First-principles data

At the GGA-PBEsol level, a neutral Ge-on-Pt antisite (next to 4 Ge and 2 Si) in Pt2GeSi [P4mm] (32-atom cell) shows a mean radial shift ⟨Δr⟩ of the defect's first neighbours (negative if inward) of 0.041 Å and a maximum atomic displacement in the host lattice of 0.108 Å.

According to GGA-PBE, V_Fe⁰ in LiNbO3-type ScFeO₃ (40-atom simulation cell) has a mean radial shift ⟨Δr⟩ of the defect's first neighbours (negative if inward) of 0.201 Å and a maximum atomic displacement in the host lattice of 0.272 Å.

At the rev-vdW-DF2 level, a neutral Mo-on-W antisite in WMoSeTe3 [P3m1] (24-atom cell) shows a mean radial shift ⟨Δr⟩ of the defect's first neighbours (negative if inward) of -0.001 Å and a maximum atomic displacement in the host lattice of 0.009 Å.

According to GGA-PBE, V_N⁰ in GaAlNAs [No. 156] (36-atom simulation cell) has a mean radial shift ⟨Δr⟩ of the defect's first neighbours (negative if inward) of -0.875 Å and a maximum atomic displacement in the host lattice of 0.875 Å.

According to GGA-PBEsol, V_Ti⁰ (site 2 of 3) in Ti₅C₂N₃ [No. 166] (40-atom simulation cell) has a mean radial shift ⟨Δr⟩ of the defect's first neighbours (negative if inward) of 0.072 Å and a maximum atomic displacement in the host lattice of 0.072 Å.

At the GGA-PBEsol level, V_C⁰ in Sc₂CS [No. 160] (28-atom simulation cell) shows a mean radial shift ⟨Δr⟩ of the defect's first neighbours (negative if inward) of 0.140 Å and a maximum atomic displacement in the host lattice of 0.195 Å.

At the r²SCAN level, V_Ta⁰ (site 1 of 4) in Sc₅Ta₅Ge₆ [No. 6] (32-atom simulation cell) shows a mean radial shift ⟨Δr⟩ of the defect's first neighbours (negative if inward) of -0.065 Å and a maximum atomic displacement in the host lattice of 0.162 Å.

At the r²SCAN level, V_Al⁰ (10-fold site) in La₃Al₁₁ [No. 12] (28-atom simulation cell) shows a mean radial shift ⟨Δr⟩ of the defect's first neighbours (negative if inward) of -0.046 Å and a maximum atomic displacement in the host lattice of 0.150 Å.

At the DFT-LDA level, As_Sb⁰ in GaAlAsSb [No. 156] (36-atom supercell, -2% in-plane biaxial strain, (0001)-oriented in the ordered crystal's frame) shows a mean radial shift ⟨Δr⟩ of the defect's first neighbours (negative if inward) of -0.134 Å and a maximum atomic displacement in the host lattice of 0.171 Å.

At the r²SCAN level, a neutral Sc vacancy (site 2 of 2) in Sc4YN5 [C2/m] (50-atom cell) shows a mean radial shift ⟨Δr⟩ of the defect's first neighbours (negative if inward) of 0.175 Å and a maximum atomic displacement in the host lattice of 0.220 Å.

At the GGA-PBE level, a neutral O vacancy in SrBaNb2O6 [Fm-3m] (30-atom cell) shows a mean radial shift ⟨Δr⟩ of the defect's first neighbours (negative if inward) of 0.001 Å and a maximum atomic displacement in the host lattice of 0.014 Å.

According to GGA-PBEsol, Sb_I⁰ in Ba₂SbI [No. 156] (36-atom simulation cell) has a mean radial shift ⟨Δr⟩ of the defect's first neighbours (negative if inward) of -0.057 Å and a maximum atomic displacement in the host lattice of 0.139 Å.

At the r²SCAN+D3(BJ) level, a neutral Mo vacancy (site 3 of 3) in WMo3S2Se6 [Cm] (24-atom cell) shows a mean radial shift ⟨Δr⟩ of the defect's first neighbours (negative if inward) of 0.016 Å and a maximum atomic displacement in the host lattice of 0.519 Å.

At the GGA-PBE level, Li_In⁰ in lithium indium selenide (LiInSe₂) [No. 33] (32-atom simulation cell) shows a mean radial shift ⟨Δr⟩ of the defect's first neighbours (negative if inward) of -0.049 Å and a maximum atomic displacement in the host lattice of 0.078 Å.

According to GGA-PBE, In_As⁰ (site 2 of 3) in InAlPAs [No. 6] (24-atom simulation cell) has a mean radial shift ⟨Δr⟩ of the defect's first neighbours (negative if inward) of 0.149 Å and a maximum atomic displacement in the host lattice of 0.230 Å.

According to PBE+D3(BJ), V_W⁰ (site 2 of 3) in TaW₃S₇Se [No. 156] (36-atom simulation cell) has a mean radial shift ⟨Δr⟩ of the defect's first neighbours (negative if inward) of 0.011 Å and a maximum atomic displacement in the host lattice of 0.307 Å.

According to GGA-PBEsol, a neutral N-on-C antisite in Si2CN4 [Aea2] (28-atom cell) has a mean radial shift ⟨Δr⟩ of the defect's first neighbours (negative if inward) of -0.066 Å and a maximum atomic displacement in the host lattice of 0.184 Å.

At the r²SCAN level, V_Au⁰ (next to 2 Ag, 6 Au and 3 In) in Au₃AgIn [No. 156] (30-atom simulation cell) shows a mean radial shift ⟨Δr⟩ of the defect's first neighbours (negative if inward) of -0.158 Å and a maximum atomic displacement in the host lattice of 0.371 Å.

According to GGA-PBEsol, a neutral In vacancy (next to 4 P) in In3GaP2As2 [P3m1] (32-atom cell) has a mean radial shift ⟨Δr⟩ of the defect's first neighbours (negative if inward) of -0.249 Å and a maximum atomic displacement in the host lattice of 0.281 Å.

According to PBE+D3(BJ), V_W⁰ in NbWS₂Te₂ [No. 187] (24-atom simulation cell) has a mean radial shift ⟨Δr⟩ of the defect's first neighbours (negative if inward) of -0.102 Å and a maximum atomic displacement in the host lattice of 0.102 Å.

According to r²SCAN, a neutral S vacancy in wurtzite CdS [P63mc] (36-atom cell) has a mean radial shift ⟨Δr⟩ of the defect's first neighbours (negative if inward) of -0.279 Å and a maximum atomic displacement in the host lattice of 0.630 Å.

At the GGA-PBE level, V_Co⁰ (site 1 of 2) in Fe₄Co₃Ni [No. 139] (32-atom simulation cell) shows a mean radial shift ⟨Δr⟩ of the defect's first neighbours (negative if inward) of -0.089 Å and a maximum atomic displacement in the host lattice of 0.110 Å.

At the GGA-PBE level, a neutral Ti vacancy (site 1 of 2) in HfZrTi2Se8 [Pm] (24-atom cell) shows a mean radial shift ⟨Δr⟩ of the defect's first neighbours (negative if inward) of -0.120 Å and a maximum atomic displacement in the host lattice of 1.335 Å.

According to GGA-PBE, a neutral Mn vacancy in Sr2MnO4 [I4/mmm] (28-atom cell) has a mean radial shift ⟨Δr⟩ of the defect's first neighbours (negative if inward) of 0.200 Å and a maximum atomic displacement in the host lattice of 0.302 Å.

According to PBE+D3(BJ), Se_S⁰ in ordered PtS₀.₄Se₁.₆ [No. 164] (45-atom simulation cell) has a mean radial shift ⟨Δr⟩ of the defect's first neighbours (negative if inward) of 0.042 Å and a maximum atomic displacement in the host lattice of 0.054 Å.

According to GGA-PBEsol, a neutral In vacancy in In2Al3As5 [Cm] (30-atom cell) has a mean radial shift ⟨Δr⟩ of the defect's first neighbours (negative if inward) of -0.378 Å and a maximum atomic displacement in the host lattice of 0.487 Å.

According to r²SCAN, V_Ga⁰ in ScCu₂GaO₄ [No. 164] (32-atom simulation cell) has a mean radial shift ⟨Δr⟩ of the defect's first neighbours (negative if inward) of 0.188 Å and a maximum atomic displacement in the host lattice of 0.229 Å.

According to PBE+D3(BJ), V_Sb⁰ (site 1 of 3) in BiSb₃Se₃Te₃ [No. 8] (30-atom simulation cell) has a mean radial shift ⟨Δr⟩ of the defect's first neighbours (negative if inward) of -0.066 Å and a maximum atomic displacement in the host lattice of 0.167 Å.

According to GGA-PBEsol, V_O⁰ (next to 2 Ge and 1 Sn) in ordered Sn₀.₅Ge₀.₅O₂ [No. 65] (24-atom simulation cell) has a mean radial shift ⟨Δr⟩ of the defect's first neighbours (negative if inward) of -0.172 Å and a maximum atomic displacement in the host lattice of 0.761 Å.

According to GGA-PBEsol, Al_In⁰ (site 1 of 2) in Sc₂In₂AlN₅ [No. 160] (40-atom simulation cell) has a mean radial shift ⟨Δr⟩ of the defect's first neighbours (negative if inward) of -0.134 Å and a maximum atomic displacement in the host lattice of 0.140 Å.

At the GGA-PBE level, In_Ga⁰ in InGaAlAs₃ [No. 156] (24-atom simulation cell) shows a mean radial shift ⟨Δr⟩ of the defect's first neighbours (negative if inward) of 0.119 Å and a maximum atomic displacement in the host lattice of 0.145 Å.

According to DFT-LDA, V_Ga⁰ (3-fold site) in RuGa₃ [No. 136] (32-atom simulation cell) has a mean radial shift ⟨Δr⟩ of the defect's first neighbours (negative if inward) of 0.026 Å and a maximum atomic displacement in the host lattice of 0.127 Å.